{"compound": "Sn-doped polar orthorhombic HfO₂ (Pca2₁) with Sn on 6.25% of cation sites", "system": "clamped to the polar phase's (111) plane at 0% biaxial strain, in its own lowest orientation, one quasi-random Hf30Sn2O64 cell", "method": "r²SCAN+rVV10", "mean Bader charge of Sn [e]": 2.60, "mean Bader charge of Hf [e]": 2.73, "mean Bader charge of O [e]": -1.36}